rev-vdW-DF2 run on In₂PAs (Pmn2₁, No. 31), (100) face, 10.6 Å thin film finished: ionization energy = 5.10 eV
GGA-PBEsol run on HfO₂ (hafnia) (Pmn2₁, No. 31), (100) face, 8.5 Å thin film finished: ionization energy = 5.23 eV
r²SCAN run on Bi3PS3 (P21/m), (010) surface, 10.2 Å film finished: ionization energy = 4.83 eV
r²SCAN+rVV10 run on scheelite lutetium orthophosphate, (001) face, 11.0 Å thin film finished: ionization energy = 7.62 eV
GGA-PBEsol run on magnesium beryllium zinc sulfide (MgBe₂Zn₂S₅) (R3m, No. 160), (112̄0) face, 5.5 Å thin film finished: ionization energy = 6.18 eV
HSE12 run on Ge2AlTaO6, Bi substituting for Ge in a sheet, 1 in 6 (remark: doubtful) finished: ionization energy = 3.92 eV
LDA run on scandium thallium sulfide (ScTl₅S₄) (C2/m, No. 12), nanosheet, 2-layer-thick film (remark: doubtful: the cells may differ in a second way, such as a distortion that only some of them made, so their differences needn't come from the stated change) finished: ionization energy = 4.63 eV
HSE run on potassium thallium bromide (KTl₂Br₃) (Immm, No. 71), (010) face, 16.4 Å thin film finished: ionization energy = 5.99 eV
MS-PBEl run on barium indium telluride (BaIn₂Te₄) (P4/nbm, No. 125), (101) face, 13.6 Å thin film finished: ionization energy = 5.30 eV
GGA-PBEsol run on In₃GaPAs₃ (Cm, No. 8), (010) face, 6.3 Å thin film finished: ionization energy = 5.03 eV
HSE run on CdZn₄Se₄Te (R3m, No. 160), (112̄0) face, 8.2 Å thin film finished: ionization energy = 6.01 eV
HSE run on BaGeOsO6 (P312), (11-20) surface, 7.7 Å film finished: ionization energy = 6.73 eV
SCAN run on beryllium cadmium selenide (BeCdSe₂) (I4̄2d, No. 122), (110) face, 4.0 Å thin film finished: ionization energy = 6.45 eV
WC run on GaBNP, sheet finished: ionization energy = 5.44 eV
r²SCAN+D3(BJ) run on Cs2SnBrI3 (Immm), (100) surface, 8.6 Å film finished: ionization energy = 4.59 eV
r²SCAN run on In₂SnBr₂I₂ (C2/m, No. 12), (110) face, 12.4 Å thin film finished: ionization energy = 5.64 eV
r²SCAN run on Ge₂PtS₂Te₂ (C2/m, No. 12), nanosheet, 2-layer-thick film finished: ionization energy = 5.85 eV
GGA-PBEsol run on copper hafnium sulfide (Cu₂HfS₃) (P2₁/m, No. 11), (010) face, 5.5 Å thin film finished: ionization energy = 5.04 eV
r²SCAN run on Hg₅S₂Se₂Te (I4̄m2, No. 119), (100) face, 4.3 Å thin film finished: ionization energy = 5.33 eV
WC run on anatase (titania), (110) face, 5.3 Å thin film finished: ionization energy = 7.23 eV; vs expt.: TiO2 (anatase, I41/amd): ionisation energy = 7.3 eV (valence band maximum relative to vacuum)
r²SCAN run on cesium vanadium molybdenum oxide (CsVMo₂O₈), slab model of the (101̄0) surface, about 15 Å thick, with tungsten in place of the outermost molybdenum finished: ionization energy = 4.53 eV
HSE run on cadmium mercury oxide (Cd₄HgO₅) (I4/m, No. 87), (001) face, 4.7 Å thin film finished: ionization energy = 5.52 eV
r²SCAN+D4 run on In₂Ga₃AsSb₄ (Imm2, No. 44), (010) face, 8.8 Å thin film finished: ionization energy = 4.69 eV
HSE run on Cs2Y2S3Te (P3m1), (11-20) surface, 8.3 Å film finished: ionization energy = 4.30 eV
HISS run on Rb3Mn2Br7 (I4/mmm), (001) surface, 13.6 Å film (remark: not the ground state) finished: ionization energy = 6.03 eV
PBEsol+D3(BJ) run on magnesium zinc oxide (MgZnO₂) (I4₁/amd, No. 141), (001) face, 10.6 Å thin film finished: ionization energy = 4.51 eV
HSE12 run on stannite Cu₂HgGeS₄ (I4̄2m, No. 121), (100) face, 10.9 Å thin film finished: ionization energy = 6.58 eV
HLE17 run on strontium magnesium zinc fluoride (SrMgZn₂F₈) (Cmmm, No. 65), (010) face, 10.6 Å thin film finished: ionization energy = 9.86 eV
GGA-PBEsol run on K₂PdF₃Br (Amm2, No. 38), (010) face, 9.9 Å thin film finished: ionization energy = 5.09 eV
HISS+SOC run on PbAt₂ (R3̄m, No. 166), nanosheet, 2-layer-thick film finished: ionization energy = 5.63 eV
HSE run on Al4PAsSb2 (Cm), (010) surface, 8.3 Å film finished: ionization energy = 5.59 eV
HSE run on KNa4I5 (Immm), (100) surface, 6.9 Å film finished: ionization energy = 5.98 eV